PET-OMat-S (machine-learned potential) gives Zr3TaW8 (P3m1) a polycrystalline shear wave velocity of 2.246 km s⁻¹ and a θD from the mean sound velocity of 284.4 K.
PET-OMat-S (machine-learned potential) gives Y6Ir3Co2NiZn3 (Imm2) a polycrystalline shear wave velocity of 1.984 km s⁻¹ and a θD from the mean sound velocity of 247.1 K.
SevenNet-0 (machine-learned potential) predicts that TiPt5Au3 (Imm2) has a polycrystalline shear wave velocity of 1.293 km s⁻¹ and a θD from the mean sound velocity of 172.7 K.
DFT-r2SCAN gives CrFe2Ni5 (I4/mmm) (remark: doubtful: it relaxed to a cell whose proportions differ from the given one's by over 8%) a polycrystalline shear wave velocity of 3.129 km s⁻¹ and a θD from the mean sound velocity of 462.1 K.
MACE-MPA-0 (machine-learned potential) predicts that Ti4AlCNO (Imm2) has a polycrystalline shear wave velocity of 4.248 km s⁻¹ and a θD from the mean sound velocity of 621.0 K.
DFT-PBEsol gives Co4NiIn5 (P4/mmm) a polycrystalline shear wave velocity of 2.421 km s⁻¹ and a θD from the mean sound velocity of 330.3 K.
rigid-ion Morse (force field) gives SrCaGeO4 (Cmcm) a polycrystalline shear wave velocity of 3.707 km s⁻¹ and a θD from the mean sound velocity of 531.4 K.
PET-OMat-S (machine-learned potential) predicts that Sc2HfZrRh12 (I4/mmm) has a polycrystalline shear wave velocity of 2.948 km s⁻¹ and a θD from the mean sound velocity of 395.4 K.
MACE-MPA-0 (machine-learned potential) gives Ti8TaWCo6 (I4/mmm) a polycrystalline shear wave velocity of 2.280 km s⁻¹ and a θD from the mean sound velocity of 317.8 K.
DFT-PBEsol predicts that Cr8Co (I4/mmm) has a polycrystalline shear wave velocity of 3.774 km s⁻¹ and a θD from the mean sound velocity of 564.0 K.
PET-OMAD-S (machine-learned potential) gives La3YAu4Ge4 (C2/m) a polycrystalline shear wave velocity of 1.987 km s⁻¹ and a θD from the mean sound velocity of 234.1 K.
DFT-r2SCAN predicts that KRb2Ag3O6 (P2/m) has a polycrystalline shear wave velocity of 2.123 km s⁻¹ and a θD from the mean sound velocity of 275.8 K.
DFT-HSE06 predicts that GaBSi4P2 (I-4) has a polycrystalline shear wave velocity of 5.128 km s⁻¹ and a θD from the mean sound velocity of 650.0 K.
MACE-MPA-0 (machine-learned potential) gives IrRh5Co8 (C2) a polycrystalline shear wave velocity of 3.204 km s⁻¹ and a θD from the mean sound velocity of 456.8 K.
PET-MAD-S 1.6 (machine-learned potential) gives Rh6Al6SiGe2 (R-3) a polycrystalline shear wave velocity of 3.211 km s⁻¹ and a θD from the mean sound velocity of 432.4 K.
MACE-MPA-0 (machine-learned potential) gives In3Bi3Te2Se4 (P1) a polycrystalline shear wave velocity of 1.270 km s⁻¹ and a θD from the mean sound velocity of 132.8 K.
PET-OMAD-S (machine-learned potential) predicts that HfZr5GaBi2 (Amm2) has a polycrystalline shear wave velocity of 2.207 km s⁻¹ and a θD from the mean sound velocity of 261.9 K.
PET-OMAD-S (machine-learned potential) predicts that Ag6BiPSe8 (F-43m) has a polycrystalline shear wave velocity of 1.323 km s⁻¹ and a θD from the mean sound velocity of 150.9 K.
DFT-PBEsol gives V5RuFe4 (P4/mmm) a polycrystalline shear wave velocity of 2.924 km s⁻¹ and a θD from the mean sound velocity of 430.9 K.
MACE-MPA-0 (machine-learned potential) gives Pd2NiSiGe3 (Cm) a polycrystalline shear wave velocity of 1.993 km s⁻¹ and a θD from the mean sound velocity of 264.4 K.
PET-MAD-S 1.6+D3(BJ) (machine-learned potential) gives Cd2Zn2TeS3 (Cm) a polycrystalline shear wave velocity of 2.006 km s⁻¹ and a θD from the mean sound velocity of 232.4 K.
MACE-MPA-0 (machine-learned potential) predicts that MnFeAu8Zn6 (I4/mmm) has a polycrystalline shear wave velocity of 1.140 km s⁻¹ and a θD from the mean sound velocity of 152.6 K.
DFT-r2SCAN gives Li4Si2Se5S (Cm) a polycrystalline shear wave velocity of 2.174 km s⁻¹ and a θD from the mean sound velocity of 256.2 K.
PET-OMat-S (machine-learned potential) predicts that Ru4Ir3RhCo6 (Pm) has a polycrystalline shear wave velocity of 3.207 km s⁻¹ and a θD from the mean sound velocity of 451.2 K.
DFT-r2SCAN predicts that In2AlGa2P3S3 (Pmm2) has a polycrystalline shear wave velocity of 2.709 km s⁻¹ and a θD from the mean sound velocity of 314.7 K.
PET-MAD-S 1.6 (machine-learned potential) predicts that Y2NbVO8 (I-4m2) has a polycrystalline shear wave velocity of 3.270 km s⁻¹ and a θD from the mean sound velocity of 454.0 K.
DFT-r2SCAN predicts that Ag6Ni2RhAu3 (Cmmm) has a polycrystalline shear wave velocity of 1.661 km s⁻¹ and a θD from the mean sound velocity of 222.0 K.
DFT-HSE06 gives In2Al2PSb2As (Cmm2) a polycrystalline shear wave velocity of 2.632 km s⁻¹ and a θD from the mean sound velocity of 287.7 K.
GFN1-xTB (tight binding) predicts that Al5P4Sb (Imm2) has a polycrystalline shear wave velocity of 3.443 km s⁻¹ and a θD from the mean sound velocity of 408.7 K.
MACE-MPA-0 (machine-learned potential) predicts that Sr4Pb4Si3Ge (Pm) has a polycrystalline shear wave velocity of 1.344 km s⁻¹ and a θD from the mean sound velocity of 146.8 K.
EAM (force field) gives Ta2TiW3Mo10 (Pmmm) a polycrystalline shear wave velocity of 3.031 km s⁻¹ and a θD from the mean sound velocity of 400.1 K.
DFT-PBEsol gives YNbN2O (Ima2) a polycrystalline shear wave velocity of 3.541 km s⁻¹ and a θD from the mean sound velocity of 512.8 K.